DFT results

When monoclinic SrCrO3 (strontium chromium oxide) [P2_1/m] is calculated with r²SCAN+U, the electrons per atom (filled shells, Cr 3d) is 4.0, the band centre from the valence band top (filled shells, Cr 3d) is -3.68 eV, the electrons per atom (filled shells, O 2p) is 5.0 and the band centre from the valence band top (filled shells, O 2p) is -3.30 eV.
We ran DFT-r2SCAN on orthorhombic Ba-Pt-Al compound BaPt2Al [Pmmn] and found that its states at the Fermi level per eV per atom of its element (Ba 5d) is 0.30, its states at the Fermi level per eV per atom of its element (Pt 5d) is 0.15 and its states at the Fermi level per eV per atom of its element (Al 3p) is 0.43.
We ran DFT-r2SCAN on cubic Pd12CuB4 (palladium copper boride) [Im-3] and found that its states at the Fermi level is 0.42 per eV per atom.
When trigonal RbPbLaCl6 (rubidium lead lanthanum chloride) [P-31c] is calculated with r²SCAN + SOC, the valence spin splitting is 0.00 meV, the valence spin splitting coefficient α is 0.00 eV Å, the conduction spin splitting is 0.00 meV and the conduction spin splitting coefficient α is 0.00 eV Å.
When tetragonal LaBiS (lanthanum bismuth sulfide) [P4/nmm] is calculated with r²SCAN+rVV10, the absorption of a small sphere in water (400 to 700 nm) is 25 μm²/μm³ and the absorption of a small sphere in water (700 to 1350 nm) is 5.7 μm²/μm³.
When Y4SnTe2Se [P2/m] is calculated with r²SCAN+rVV10, the nearest neighbours (Y–Se) is 2.94 Å, the nearest neighbours (Y–Sn) is 2.97 Å and the nearest neighbours (Y–Te) is 3.10 Å.
When monoclinic C12H10O12Pb3 [C2/c] is calculated with DFT-HSE06, the theoretical band gap is 5.3 eV.
When monoclinic YP7 (yttrium phosphide) [P2_1/c] is calculated with r²SCAN shifted to the HSE06 gap, the refractive index at 589 nm (at 12° from a) is 4.22, the refractive index at 589 nm (at 27° from c) is 4.43 and the refractive index at 589 nm (along b) is 4.70.
We ran DFT-r2SCAN on orthorhombic Mn-Pd-In compound MnPd5In2 [Fmmm] and found that its formation energy is -0.5 eV/atom.
We ran DFT-r2SCAN on monoclinic Mn-Pd-Sn compound MnPd4Sn [C2/m] and found that its formation energy is -0.5 eV/atom.
Experimentally, CdSe (hexagonal, P63mc) has a band gap of 1.74 eV. We ran GW (G0W0 from HSE06) on cubic CdSe (cadmium selenide) [Fm-3m] and found that its theoretical least direct gap is 1.98 eV, its quasiparticle weight at valence top is 0.79 and its quasiparticle weight at conduction bottom is 0.81.
When Cs3OBr [P63/mmc] is calculated with r²SCAN+rVV10 shifted to the HSE06 gap, the onset of direct absorption at 1 per μm is 3.23 eV, the theoretical onset above band gap is 0.22 eV, the onset of direct absorption at 10 per μm is 4.29 eV, the direct absorption at 589 nm is 0.00 per μm and the efficiency of an ideal solar cell 0.5 μm thick by direct absorption is 2.5 %.
When orthorhombic C15H12S4 [P2_12_12] is calculated with r²SCAN+rVV10, the electrons per atom (filled shells, C 2p) is 3.1, the electrons per atom (filled shells, H 1s) is 0.7, the band centre from the valence band top (filled shells, H 1s) is -6.05 eV, the electrons per atom (filled shells, S 3p) is 4.1 and the band centre from the valence band top (filled shells, S 3p) is -2.66 eV.
We ran DFT-r2SCAN on alpha-AlCe3 and found that its nearest neighbours (Ce–Ce) is 3.04 Å and its nearest neighbours (Ce–Al) is 3.19 Å.
We ran DFT-r2SCAN on tetragonal Hf-Cr-Al compound HfCrAl5 [P4/mmm] and found that its states at the Fermi level is 0.37 per eV per atom.
We ran DFT-r2SCAN on rhombohedral AuF3 (gold fluoride) [R-3c] and found that its theoretical least direct gap is 0.78 eV and its theoretical band gap with spin-orbit coupling is 0.18 eV.